Calculated properties

Ga4InAs4Sb (space group Imm2), (100) face, film thickness 4.1 Å by r²SCAN => CBM depth below vacuum 3.83 eV
Rb2MnI6 (space group Fm-3m), (111) surface, 6.4 Å film by HISS => CBM depth below vacuum 5.84 eV
AlZnNO (space group Pca2_1), (100) face, film thickness 5.5 Å by r²SCAN => CBM depth below vacuum 3.06 eV
Y3NdS6 (space group P2_1/m), (010) face, film thickness 5.9 Å by HSE06 => CBM depth below vacuum 3.24 eV
MgBa2S2I2 (space group I4/mmm), (100) face, film thickness 5.0 Å by HISS => CBM depth below vacuum 2.28 eV
ZnBeS2, (11-20)-cut slab, approximately 7 Å thick, {110} in cubic notation by HSE06 => CBM depth below vacuum 2.81 eV
V3Ag2S6Se (space group P-62m), (10-10) face, film thickness 9.4 Å by r²SCAN (remark: doubtful) => CBM depth below vacuum 4.81 eV
calcium orthostannate (Ca2SnO4) (space group Pbam), (100) face, film thickness 8.6 Å by HSE12s => CBM depth below vacuum 3.66 eV
Sn2GeSi (space group Ama2), (100) surface, 8.5 Å film, hydrogen-capped by optB88-vdW => CBM depth below vacuum 3.86 eV
CaGe2P2 (space group R-3m), free-standing 2D crystal, layer count 1 by TM => CBM depth below vacuum 3.90 eV
AuFr5Br4 (space group I4/mmm), (100) face, film thickness 7.8 Å by HSE06 => CBM depth below vacuum 1.89 eV
Zn2MgSSe2 (space group Imm2), (010) face, film thickness 10.0 Å by r2SCAN+D3(BJ)-ATM => CBM depth below vacuum 3.49 eV